{"formula": "CoFe2Mn", "sg": "P2/m", "case": "Ni_{Fe}, Ni doping level: 25%", "xc": "DFT-r2SCAN", "DOS near EF (about ±0.4 eV) [states/eV per atom]": 0.572, "DOS spin polarization near EF [%]": -45.42, "net magnetic moment of the simulation cell (spin only) [Bohr magnetons]": 19.56, "maximum local spin moment [Bohr magnetons]": 3.325}
{"formula": "CrN3Sr3", "sg": "P63/m", "case": "In_{Cr}, 1/4 substitution", "xc": "PW91", "DOS near EF (about ±0.4 eV) [states/eV per atom]": 0.225, "net magnetic moment of the simulation cell (spin only) [Bohr magnetons]": 0.001, "maximum local spin moment [Bohr magnetons]": 0.000}
{"formula": "CTaZr2", "sg": "P63/mmc", "case": "v_{C}[0], calculated in a cell of 32 atoms", "xc": "DFT-PBEsol", "DOS near EF (about ±0.4 eV) [states/eV per atom]": 0.831}
{"formula": "SSe3SnTi", "sg": "Pm", "case": "Sc_{Ti}, Sc doping level: 12.5%", "xc": "DFT (LDA)", "remark": "doubtful", "DOS near EF (about ±0.4 eV) [states/eV per atom]": 0.334}
{"formula": "AgCuNiSn", "sg": "Pm", "xc": "DFT-PBE", "DOS near EF (about ±0.4 eV) [states/eV per atom]": 0.446}
{"formula": "Heusler Co2FeSi", "case": "In_{Si}, 1/8 substitution", "xc": "DFT (LDA)", "remark": "doubtful", "DOS near EF (about ±0.4 eV) [states/eV per atom]": 0.880, "DOS spin polarization near EF [%]": -47.39}
{"formula": "Ni5Pd2Pt", "sg": "P4/mmm", "case": "Fe_{Pd}, Fe doping level: 12.5%", "xc": "DFT-PBEsol", "DOS near EF (about ±0.4 eV) [states/eV per atom]": 1.395, "DOS spin polarization near EF [%]": -54.17, "net magnetic moment of the simulation cell (spin only) [Bohr magnetons]": 20.13, "maximum local spin moment [Bohr magnetons]": 2.886}
{"formula": "Pt8Ge3Si5", "sg": "Pm", "xc": "MS2", "DOS near EF (about ±0.4 eV) [states/eV per atom]": 0.267}
{"formula": "ScNbSi4", "sg": "I4/mmm", "case": "neutral Sc vacancy, 24-atom cell", "xc": "DFT-PBEsol", "DOS near EF (about ±0.4 eV) [states/eV per atom]": 0.493}
{"formula": "Co2Fe3Ni3", "sg": "Pm", "xc": "DFT-PBEsol", "DOS near EF (about ±0.4 eV) [states/eV per atom]": 1.048, "DOS spin polarization near EF [%]": -36.27, "maximum local spin moment [Bohr magnetons]": 2.462, "mixing enthalpy with respect to Amm2 Fe3Co5 and Amm2 Fe3Ni5 [meV per atom]": -18.86}
{"formula": "Ge3Pt4Si", "sg": "Pm", "xc": "TPSS", "DOS near EF (about ±0.4 eV) [states/eV per atom]": 0.270}
{"formula": "Hg3Li", "sg": "P63/mmc", "case": "In_{Li}, 1-in-6 doping, with +1.2% equibiaxial strain parallel to (0001)", "xc": "DFT-r2SCAN", "DOS near EF (about ±0.4 eV) [states/eV per atom]": 0.284}
{"formula": "CTa", "sg": "P63/mmc", "case": "Ta_{i}[0], calculated in a cell of 32 atoms", "xc": "DFT-PBE", "DOS near EF (about ±0.4 eV) [states/eV per atom]": 0.380}
{"formula": "CSi5", "sg": "P3m1", "case": "v_{Si}[0] (site 5 of 5), calculated in a cell of 24 atoms", "xc": "rev-vdW-DF2", "remark": "doubtful", "DOS near EF (about ±0.4 eV) [states/eV per atom]": 0.219}
{"formula": "CGeSi2", "sg": "P-4m2", "case": "v_{C}[0], calculated in a cell of 32 atoms", "xc": "DFT-PBE", "DOS near EF (about ±0.4 eV) [states/eV per atom]": 0.286}
{"formula": "TaSiC2", "sg": "P63mc", "case": "neutral Si interstitial, 32-atom cell", "xc": "revPBE", "DOS near EF (about ±0.4 eV) [states/eV per atom]": 0.338}